Computed values

At the r2SCAN level, Y2Ni2Ga in C2/c shows a bandwidth of hyperbolic dispersion of 0.00 eV and an average interband ε₂ between 800 and 2500 nm of 42.

At the r2SCAN level, TiRhZn in P-3m1 shows a calculated energy band gap of 0.00 eV.

At the r²SCAN+rVV10 level, ThReBr in P-3m1 shows a real relative permittivity (n² − k²) at 633 nm of 9.7 and an ε2 at 633 nm of 9.5.

At the r2SCAN level, BiAm₃O₃ in C2/m, #12 shows a calculated energy gap including spin-orbit interaction of 0.00 eV.

According to r2SCAN, TaRuRhAl in F4̄3m, #216 has an unscreened plasma energy of the conduction electrons of 3.49 eV, a ħω of the lowest plasmon of 19.38 eV, an αs (opaque sample) of 53 %, a luminous transmittance of a 10 nm thick film of 23 % and an average interband ε₂ between 800 and 2500 nm of 17.

According to r2SCAN, Sr2Zn2Sn in C2/m has an EFG tensor eigenvalue Vzz for Sn of -1.17 ×10²¹ V/m² and an EFG asymmetry (Sn) of 0.80.

According to r2SCAN, CaPdGa in Pnma, #62 (remark: metallic, and in good metals electrons carry most of the heat) has a bulk/shear modulus ratio of 4.72, a compressional wave velocity of 3.93 km s⁻¹, a transverse sound velocity of 1.60 km s⁻¹, an average sound velocity of 1.81 km s⁻¹, a Debye temperature TD of 198 K and a κph,min of 0.54 W/(m·K).

According to r²SCAN shifted to the HSE06 gap, Sr₂CaAl₂P₄ in C2/m, #12 has a long-wavelength refractive index of 2.85, a high-frequency dielectric constant ε∞ of 8.13, a n(589 nm) of 3.21, a long-wavelength birefringence of 0.153, a Δn(589 nm) of 0.318 and an E_onset (direct absorption, α = 1/μm) of 1.51 eV.